First-principles data

crystal & space group & system & functional & remark & result \\
\hline
calcium nickel antimonide (CaNi4Sb2) & P4_2/mnm & (100) slab, 3.8 Å thick & LDA & - & E_vac − EF 4.58 eV \\
ordered MoSnSe3.5S0.5 & Pm & - & rev-vdW-DF2 & - & cell volume per atom 23.2 Å3/atom \\
B4PAsSb2 & R3m & - & HISS & - & calculated energy gap 1.38 eV \\
Hf2AsP & R3m & (11-20) surface, 5.5 Å film & mBEEF & doubtful: it includes the strain energy of another functional's geometry & surface formation energy 1.59 J m-2 \\
Nb3Zn intermetallic & Pm-3n & Hg_Zn, on 1 of 8 sublattice sites & r²SCAN+SOC & - & D(E) averaged from about 0.4 eV below to about 0.4 eV above EF 1.163 states/eV per atom \\
Ti4Pd4Zn intermetallic & I4/mmm & - & PBEsol & without LO-TO splitting & ω_max(Γ) 281 cm^-1 \\
AgCu2Zn3 intermetallic & P4/mmm & - & SevenNet-l3i5 (machine-learned potential) & doubtful: it relaxed to a cell whose proportions differ from the given one's by over 8%; without LO-TO splitting & ω_max(Γ) 200 cm^-1 \\
TaWMo2N4 & C2 & - & MS1 & - & D(E) averaged from about 0.4 eV below to about 0.4 eV above EF 0.499 states/eV per atom \\
bismuth indium nickel oxide (BiInNi2O6) & R3 & - & LDA & - & D(E) averaged from about 0.4 eV below to about 0.4 eV above EF 0.466 states/eV per atom \\
LiYF4 & I41/a & (001) surface, 5.3 Å film & r²SCAN+SOC & - & ionization potential 9.19 eV \\
Ni & R-3m & (0001) slab, 12.0 Å thick & HISS & doubtful: the cells may be in different spin or electronic states, so their differences needn't come from the stated change & D(E) averaged from about 0.2 eV below to about 0.2 eV above EF 0.211 states/eV per atom; spin polarisation near the Fermi level 4.33 %; largest local magnetic moment (spin contribution) 1.006 μ_B \\
ytterbium silver silicide (YbAg2Si2) & I4/mmm & Li_Ag, on 1 of 10 sublattice sites & rMS-RPBEl & - & D(E) averaged from about 0.4 eV below to about 0.4 eV above EF 0.288 states/eV per atom \\